First-principles data

Formula; Space group; Case; Theory; Result
K2CdI2Br2; No. 40; -; r2SCAN+rVV10; "electron mass (along a) 0.43 m_e; electron mass (along c) 0.46 m_e; electron mass (along b) 0.55 m_e"
Ca2Pt4Al3Sn; No. 115; 119Sn Mössbauer spectroscopy; r2SCAN meta-GGA; "isomer shift against CaSnO3 or SnO2 (Sn) 1.54 mm/s; quadrupole splitting (Sn) 0.27 mm/s; field gradient Vzz (Sn) -3.26 ×10²¹ V/m²; field gradient's asymmetry (Sn) 0.00"
alpha-ThSi2-type LaSi2; I41/amd; -; r2SCAN meta-GGA; "permittivity at 633 nm (ε1) -3.4; permittivity at 633 nm (ε2) 18"
ScCo3C; No. 221; -; r2SCAN meta-GGA; "magnetisation 0.66 T; spin polarisation at Fermi level 28 %"
Y4SnAsTe2; No. 10; -; r2SCAN+rVV10; "reflectance (450 nm) 33 %; reflectance (550 nm) 33 %; reflectance (633 nm) 34 %; reflectance (650 nm) 35 %"
V5Cr4; No. 139; -; r2SCAN meta-GGA; net magnetic moment 0.0 μB/atom
Ca2Ag17; R-3m; -; r2SCAN meta-GGA; states at the Fermi level 0.27 per eV per atom
C6H4KNO3; No. 14; -; r2SCAN+rVV10 shifted to the HSE06 gap; "refractive index at long wavelengths 1.89; electronic permittivity 3.58; refractive index at 589 nm 2.08; birefringence at long wavelengths 0.459; birefringence at 589 nm 0.781; onset of direct absorption at 1 per μm 2.69 eV"